Hf5Te4 (110) deposited on Sr2Ta2O7 (010) / r2SCAN+rVV10 (remark: this method failed a lab check: work of separation) / work of separation: 0.75 J/m²
Pm-3m AuZn(110) on Pm-3m TbZn(110) / r2SCAN+rVV10 / work of separation: 2.54 J/m² / shortest distance across: 2.56 Å / contact potential: 1.29 eV